Calculated properties

rock-salt AgF (Fm$\bar{3}$m, No. 225), +2.4% axial strain along [001] at fixed cross-section by LDA → lowest zone-centre optic mode frequency (negative when imaginary) 175.8 cm-1